4H-SiC (P63mc, no. 186), defect pair of a vanadium substitutional on Si and a C interstitial, 4H polytype, charge +2, spin 1/2, on the quasi-cubic site of Si, about Cs symmetry, nucleus: C with 3 Si at 1.86 to 1.91 Å and 1 V at 1.89 Å, 1.89 Å from the atom with the most spin, mean of 2 alike / r2SCAN on HSE06 geometries (remark: in a test radical the isotropic part was over 25% off the all-electron value) / carbon-13 contact hyperfine coupling: 1.85 MHz / dipolar part of the ¹³C hyperfine interaction, (A∥ − A_iso)/2: 5.08 MHz
ordered In0.5Ga0.5As, struck As lattice atom, CuAu-ordered zinc blende structure, bonded to 2 Ga and 2 In, 144-atom cell at 0 K, kicked along [-1 0.25 0.08], 41° from pointing at a bonded neighbour, on a line that passes 1.6 Å from the Ga atom 1.9 Å ahead / r2SCAN molecular dynamics (remark: not checked against measurements) / total formation energy of the relaxed defects left by a recoil of 17.2 eV: 5.57 eV
Si3≡Si• dangling bond near the Al2O3/Si(001) interface, 0.5 Å into the Si from interface 2, the lower (001) face of Si against Al2O3, total charge 0, reaction: Si-H + H2O → Si-OH + H2 / r²SCAN (remark: one path at one site in one model; the reactants have a lower arrangement; not checked against measurements) / initial-state energy relative to the isolated neutral passivated site and gas-phase H2O: -0.37 eV
gaseous AsH(OiPr)2⁻, doublet, anion of: diisopropoxyarsine / ωB97X-D3(BJ) / arsenic–hydrogen distance (centre to ligand): 1.530 angstrom / shortest center-to-ligand As-O distance: 1.999 angstrom / longest As–O distance from the central atom to a ligand: 2.014 angstrom / minimum bond angle θ(H–As–O): 81 ° / maximum H-As-O angle: 86 ° / bond angle ∠(O–As–O): 166 °
otherwise adsorbate-free InN(10-10) surface, reaction Al(CH3)2* + H* → AlCH3* + CH4(g) (elimination from an adsorbed fragment; the group's CH3 leaves with the other site's H) at two bonded surface atoms (In-H and N-Al(CH3)2), 1.61 nm² cell / HSE06-D3(BJ)//r2SCAN+rVV10 (remark: not checked against measurements; its electronic state is in doubt; the surface rearranged as it relaxed) / activation energy of the reverse reaction starting from the adsorbed products: 1.46 eV
zinc-blende Si0.5Ge0.5 (F-43m, no. 216), Fe substitutional on Si, an ordered alloy, in its lowest form at each charge / DD-r2SCAN (remark: not checked against measurements) / relaxation volume at charge -1, Fermi level at the top of the valence band: 3.3 Å^3 / V_rel (q = -1, EF = CBM): 6.0 Å^3 / biaxial strain coefficient of the formation energy ((001) plane, tensile strain positive) in charge state -1, Fermi energy at the valence-band maximum: -23 meV/% / ∂E_form/∂ε for [110] uniaxial loading with free lateral relaxation, tensile strain positive, charge -1, Fermi energy at the VBM: -11 meV/%
gaseous MnCp(CO)(CNMe), name: carbonyl(cyclopentadienyl)(methyl isocyanide)manganese / ωB97M-V//ωB97X-D3(BJ) (remark: a ground state's spin is unsure) / Mn 3d component of the MO emptied upon vertical ionization: 76 % / C 2p component of the MO emptied upon vertical ionization: 14 % / O 2p component of the MO emptied upon vertical ionization: 8 % / root-mean-square (RMS) radius of the orbital from which the electron is removed in vertical ionization: 1.4 angstrom
amorphous indium gallium oxide with an atomic In:Ga ratio of 2:1, mean spectrum of 8 random O atoms, defect-free, quenched sample 8, 1 eV broadening, energy scale calibrated to ZnO's measured peak / r2SCAN with a full core hole (remark: such values missed their lab check; a learned potential made the glass) / onset energy of the oxygen K-edge NEXAFS spectrum at the 0.25 Mb level: 532.08 eV / absorption-weighted mean photon energy ⟨E⟩ at the O K edge from 528 to 548 eV: 538.41 eV / O K-edge NEXAFS peak energy (sole peak): 534.2 eV
cubic GaAs, Te–H complex (Te_As–H_i), in its lowest form at each charge / DD-r2SCAN (remark: the pair may not be bound) / relaxation volume at charge +2, Fermi level at the top of the valence band: 27.8 Å^3 / V_rel (q = +2, EF = CBM): 64.1 Å^3 / lowest (most negative or least positive) strain derivative of the formation energy among defect orientations, (001) biaxial tension, charge state +2, Fermi level at the valence band maximum: -154 meV/% / max. slope of formation energy vs. (001) biaxial tensile strain across orientational variants of the defect, q = +2, EF = VBM: -139 meV/% / rate of change of the formation energy with uniaxial-stress tensile strain along [110], q = +2, Fermi energy at the valence band edge, lowest value over orientations: -90 meV/% / formation energy change per unit tensile strain under [110] uniaxial stress, highest value over orientations, q = +2, EF at the valence band maximum: -62 meV/%
cubic GaP, O–H complex (O_P–H_i), charge 0 / r²SCAN / mean Bader charge on 3 Ga atoms at 2.2 Å from the defect centre: 1.02 e / q_Bader(Ga) for one atom 2.5 Å from the defect center: 0.78 e / q_Bader(P) for one atom 3.7 Å from the defect center: -0.80 e / mean Bader charge on 3 P atoms at 3.9 Å from the defect centre: -0.80 e / mean Bader charge on 3 P atoms at 4.0 Å from the defect centre: -0.79 e / mean Bader charge on 3 Ga atoms at 4.6 Å from the defect centre: 0.80 e
β-Ga2O3 (C2/m, no. 12), N–Sn complex (N_O–Sn_Ga), charge +1, spin 1/2, on the Ga site with 6 O at a mean 2.00 Å and the O site with 3 Ga at a mean 1.87 Å, about Cs symmetry, nucleus: Ga with 6 O at 1.93 to 2.09 Å, 3.42 Å from the atom with the most spin / DD-PBE0 on HSE06 geometries (remark: the isotropic part lacks core polarization) / A_iso(⁶⁹Ga): -5.25 MHz / ⁶⁹Ga anisotropic hyperfine parameter b (A∥ = a + 2b): 0.38 MHz
an O vacancy near the interface of SiO2 on the polar faces of 4H-SiC (model 3), 3.2 Å into the amorphous SiO2 from interface 1, the Si face, (0001), of 4H-SiC against SiO2, at a site bonded to 2 Si / HSE06 (remark: one site in one model; a metastable level; this method missed its lab check) / vertical (+2 → +1) level relative to the valence band maximum of 4H-SiC: 2.93 eV / structural relaxation energy after vertical charging, q = +2 to q = +1: 2.19 eV / ΔQ (+2/+1): 3.6 amu^½ Å
amorphous In2O3, In atom (bonded to 5 O; to 6 O without the defect; 2.66 Å from the defect) at an O vacancy holding one H (charge +1; as H on metal; the missing O was bonded to 4 In; nearest metals In at 1.9 Å, In at 2.2 Å, In at 2.2 Å, In at 2.7 Å and In at 3.4 Å) / r²SCAN (remark: such values missed their lab check, which had only other elements; a learned potential made the glass) / quadrupole coupling constant C_Q of ¹¹⁵In: 160 MHz / quadrupole asymmetry parameter η: 0.31
Al diffusion along the Si-terminated 3C-SiC(111)/Ir(111) coincidence interface, matched at 4:3 surface cells, rotated by 30°, SiC strained by 1.9% and 1.9% / RPBE (remark: the same calculation in r2SCAN missed its lab check; an idealized interface) / Em(Al_Ir–V_Ir) along [-101]: 2.56 eV / Em(Al_Ir–V_Ir) along [1-21]: 2.56 eV
amorphous indium gallium oxide with an atomic In:Ga ratio of 3:1, O vacancy holding one H (charge +1) / r²SCAN (remark: not checked against measurements; a learned potential made the glass; with the core hole its sign may differ; some sites aren't minima in HSE06; some sites include a lasting rearrangement of the glass) / scatter (1σ) of the initial-state O 1s binding-energy shift among 24 sites, each averaged over the O within 4 Å of the defect, relative to the same atoms without it: 0.07 eV
O/TiN(111) (1 ML in bulk-continuation N sites, 1/3 of the O present as OH), C atom (in a molecule with no bond to the surface; bonded to 3 H and O) of intact adsorbed MeOH, coverage 1.08 per nm² / r2SCAN+rVV10 (remark: an idealized termination) / bond distance R(C–H): 1.09 angstrom / bond distance R(C–O): 1.43 angstrom / vertical position with respect to the top non-H surface atom prior to adsorption: 2.9 angstrom
amorphous Ga-Zn oxide (Ga:Zn = 1:1), Ga atom (neighbours O at 1.84, 1.89 and 1.89 Å; H at 1.60 Å; nearest metal Zn at 2.84 Å; 1.6 Å from the defect) at an O vacancy holding one H (charge 0; as H on metal; the missing O was bonded to 2 Ga and 2 Zn; nearest metals Ga at 1.7 Å, Ga at 1.9 Å, Zn at 2.2 Å, Zn at 2.4 Å and Zn at 3.5 Å) / r²SCAN (remark: not checked against measurements; a learned potential made the glass; this method's Ga and In couplings were 30 to 70% too small in two measured radicals; the isotropic part lacks core polarization; this form is never the stable one in HSE06) / isotropic hyperfine coupling a_iso of gallium-69: 294 MHz / ⁶⁹Ga principal hyperfine coupling (smallest in magnitude): 279 MHz / intermediate-magnitude principal component of the gallium-69 hyperfine interaction: 281 MHz / largest-magnitude ⁶⁹Ga A-tensor principal component: 321 MHz
aqueous cleavage of the Si-O bond of SiF-O at a corner of the cube Si8O12, whose other corners bear H (a cluster model of SiO2) by HF, 3 further explicit waters, etchant at 1 mol/L, associative path / r2SCAN-D4/SMD//B3LYP-D4 (remark: this method missed its lab check) / Gibbs free energy barrier at 25 °C (largest rise from the reactants or any preceding minimum): 58.0 kJ/mol / lg(k/s⁻¹) per bond from Eyring theory at 25 °C and c(etchant) = 1 mol/L: 2.6
tetragonal (P42/nmc) HfO2 with Sc on 12.5% of the cation sites and compensating vacancies on 3.12% of the O sites, clamped to the polar phase's (111) plane at +2% biaxial strain, in its own lowest orientation, one quasi-random Hf28Sc4O62 cell / r2SCAN+rVV10 (remark: this method missed its lab check; the tetragonal cell is distorted, and is tetragonal only on average) / relative energy with respect to the ferroelectric Pca2_1 film: -6.8 meV per formula unit
a-SiO2 surface, OH coverage 4.1 nm⁻², etch step (*O)2Si(OH)2 + HF(g) → (*O)SiF(OH)2 + *OH (HF breaking the Si-O back bond, with a neighbouring group of the surface as the proton's relay), at a site where one Si atom starts bonded to O at 1.60, O at 1.63, O at 1.64, O at 1.64 Å, 1.45 nm² cell / ωB97M-V//r2SCAN+rVV10 with a CCSD(T) cluster correction (remark: not checked against measurements; one patch of a glass that a learned potential made; one site of one small amorphous model; the surface is metastable, as it has a lower form) / binding energy of the reactant on the surface before reaction (negative if bound): -0.67 eV
tetragonal PbZr0.5Ti0.5O3(001) film (space group P4mm) between two short-circuited SrO-terminated SrVO3(001) electrodes, 17 cation planes thick, ending in (Zr,Ti)O2, ordered alloy, cubic perovskite SrVO3 strained to fit the film, abrupt single-domain model, at the interface that the polarization points away from / r2SCAN+rVV10 (remark: not checked against measurements) / interfacial separation (outermost film cations to first electrode plane): 2.14 angstrom / buckling of the first electrode layer: 0.28 angstrom / net charge of the nearer electrode half by Bader partitioning, normalised to interface area: 2.52 e/nm² / Bader atomic charge averaged over the film's outermost O atoms: -1.33 e / Δz_max of the film's O beyond its outermost cations: 0.34 angstrom
the reaction MoOF4* → MoF4* + O* on Mo(110) precovered with 10.7 H per nm², 1.12 nm² cell / r2SCAN+rVV10//rev-vdW-DF2 (remark: the same calculation in rev-vdW-DF2 missed its lab check on clean surfaces' barriers) / ETS − EIS, with the adsorbed reactant as initial state: 0.20 eV / TS energy vs. gas-phase reactant: -3.28 eV / ETS(covered) − ETS(clean), both relative to the gas phase: 0.79 eV
w-AlN, Cr substitutional on Al, net spin 1 μB at charge +2 and 2 μB at charge +1 / HISS + one-dimensional multiphonon theory with HSE06 coupling (remark: depends on where the coupling is taken; such values missed their lab check badly, and real capture can be far faster) / hole-capture cross section of the +1 charge state at room temperature, direct multiphonon process: 2.2e-23 cm²
a 2-atom Ni cluster on Ir(111), lowest form found, unreacted with the surface / r2SCAN+rVV10 (remark: this method missed its lab check) / energy released per atom when isolated adatoms aggregate into the cluster (positive if exothermic): 0.07 eV / E_(N−1) + E1 − EN (adsorbed clusters and isolated adatom): 0.14 eV / formation energy per atom relative to the bulk metal: 0.71 eV / per-atom atomization energy of the supported cluster, to free atoms and the bare surface: 4.13 eV